Calculated properties

formula	space group	system	method	result
rhombohedral Ga7CCl12	R-3	pressure: 8 GPa	PBE	calculated band gap 0.00 eV
monoclinic MgZnO2	Cm	+1.2% strain applied along the [010] axis	r2SCAN	volume 11.9 Å³/atom